DFT results

An O atom (bonded to 2 Ga and 1 Zn at 1.85 to 1.93 Å) in underdense amorphous InGaZnO4 of density 4.75 g/cm³ (defect-free, quenched sample 1) was studied in HSE06 on r2SCAN geometries (remark: such values missed their lab check; a learned potential made the glass), where its nuclear quadrupole coupling constant C_Q of ¹⁷O equals 4.66 MHz.